Computed values

| compound | symmetry | case | method | density of states N(E) averaged over approximately EF ± 0.2 eV [states/eV per atom] |
|---|---|---|---|---|
| silver sulfide (AgS₂) | No. 69 | isolated sheet, 3 layers | MVS | 0.114 |